First-principles data

| Formula | Symmetry | experimental value | Method | Remark | Result |
|---|---|---|---|---|---|
| MnFe2Co | I4/mmm | - | MEAM (force field) | - | wavenumber of the lowest-lying optical phonon at the Brillouin zone centre (negative if imaginary) 169.5 cm^-1 |
| Sc2GaAlN4 | Cm | - | GGA-PBEsol | - | wavenumber of the lowest-lying optical phonon at the Brillouin zone centre (negative if imaginary) 131.6 cm^-1; one-third of the trace of the high-frequency dielectric tensor 8.743; n∞ (orientational average) 2.957 |
| TiCoPtZn | F-43m | - | GGA-PBEsol | not the ground state | wavenumber of the lowest-lying optical phonon at the Brillouin zone centre (negative if imaginary) 160.8 cm^-1 |
| Nb2Sn3Ge | Fdd2 | - | PET-MAD-S 1.6 (machine-learned potential) | - | wavenumber of the lowest-lying optical phonon at the Brillouin zone centre (negative if imaginary) 51.82 cm^-1 |
| Al5Zn | Pmma | - | MACE-MPA-0 (machine-learned potential) | - | wavenumber of the lowest-lying optical phonon at the Brillouin zone centre (negative if imaginary) 60.21 cm^-1 |
| Cu2HgSnSeTe3 | Ama2 | - | PET-OMat-S (machine-learned potential) | - | wavenumber of the lowest-lying optical phonon at the Brillouin zone centre (negative if imaginary) 26.44 cm^-1 |
| IrCoNi4Al6 | I4mm | - | GGA-PBEsol | - | wavenumber of the lowest-lying optical phonon at the Brillouin zone centre (negative if imaginary) 120.0 cm^-1 |
| Ba4NiP | P2/m | - | PET-OMat-S (machine-learned potential) | - | wavenumber of the lowest-lying optical phonon at the Brillouin zone centre (negative if imaginary) 44.80 cm^-1 |
| rhombohedral perovskite potassium niobate | - | KNbO3 (Amm2): electronic permittivity = 4.69, refractive index = 2.3; KNbO3 (orthorhombic, Amm2): size of the birefringence = 0.1323 (single crystal, at 1064 nm) | GGA-PBEsol | - | wavenumber of the lowest-lying optical phonon at the Brillouin zone centre (negative if imaginary) 179.3 cm^-1; one-third of the trace of the high-frequency dielectric tensor 5.548; n∞ (orientational average) 2.355; birefringence (ne − no) -0.088 |
| Ca7Sb3O2 | I4/mmm | - | GGA-PBEsol | - | wavenumber of the lowest-lying optical phonon at the Brillouin zone centre (negative if imaginary) 56.74 cm^-1 |
| Cu2Bi2O2SSe | P4mm | - | MACE-MPA-0+D3(BJ) (machine-learned potential) | - | wavenumber of the lowest-lying optical phonon at the Brillouin zone centre (negative if imaginary) 54.33 cm^-1 |
| Nb2Pb | I4/mmm | - | PET-MAD-S 1.6 (machine-learned potential) | - | wavenumber of the lowest-lying optical phonon at the Brillouin zone centre (negative if imaginary) 121.1 cm^-1 |
| SrNbB4 | P6/mmm | - | GGA-PBEsol | - | wavenumber of the lowest-lying optical phonon at the Brillouin zone centre (negative if imaginary) 149.3 cm^-1 |
| Hf6ScGaN | F-43m | - | PET-OMat-S (machine-learned potential) | - | wavenumber of the lowest-lying optical phonon at the Brillouin zone centre (negative if imaginary) 52.11 cm^-1 |
| YLuC3N6 | R3 | - | MACE-MPA-0 (machine-learned potential) | - | wavenumber of the lowest-lying optical phonon at the Brillouin zone centre (negative if imaginary) 95.27 cm^-1 |
| La2Al3LuO9 | P3m1 | - | SevenNet-0 (machine-learned potential) | - | wavenumber of the lowest-lying optical phonon at the Brillouin zone centre (negative if imaginary) -258.3 cm^-1 |